Sb on Si's site next to a vacancy of Si in diamond cubic Si in Fd-3m (charge 0, spin 1/2, about Cs symmetry, nucleus: Si with 4 Si at 2.34 to 2.38 Å, 5.92 Å from the atom with the most spin, mean of 2 alike) was studied in hybrid DFT (HSE06) (remark: the ground state is unsure; the isotropic part lacks core polarization), where its ²⁹Si isotropic hyperfine coupling constant equals -12.3 MHz and its silicon-29 dipolar hyperfine coupling constant (A∥ − A$_{iso}$)/2 equals -2.76 MHz.
Within DD-PBE0 on HSE06 geometries, F on C's site in 4H-SiC in P63mc (4H polytype, charge 0, spin 1/2, on the quasi-cubic site of C, about Cs symmetry, nucleus: Si with 3 C at 1.83 to 1.85 Å, with the most spin) (remark: the isotropic part lacks core polarization) is found to have a ²⁹Si isotropic hyperfine coupling constant of -99.2 MHz and a silicon-29 dipolar hyperfine coupling constant (A∥ − A$_{iso}$)/2 of -52.4 MHz.
The O-vacancy pair (O$_\text{i}$–V$_\text{Si}$) in β-Si$_3$N$_4$ (charge -3, spin 1/2, about Cs symmetry, nucleus: Si with 4 N at 1.73 to 1.75 Å, 2.86 Å from the atom with the most spin) was studied in DD-PBE0 on HSE06 geometries (remark: the isotropic part lacks core polarization), where its ²⁹Si isotropic hyperfine coupling constant equals 0.88 MHz and its silicon-29 dipolar hyperfine coupling constant (A∥ − A$_{iso}$)/2 equals -0.67 MHz.
Within DD-PBE0 on HSE06 geometries, an Au-for-Si substitution in α-quartz SiO$_2$ (charge -2, spin 1/2, about C1 symmetry, nucleus: Si with 4 O at 1.56 to 1.65 Å, 3.35 Å from the atom with the most spin) (remark: the isotropic part lacks core polarization) is found to have a ²⁹Si isotropic hyperfine coupling constant of -3.85 MHz and a silicon-29 dipolar hyperfine coupling constant (A∥ − A$_{iso}$)/2 of -1.80 MHz.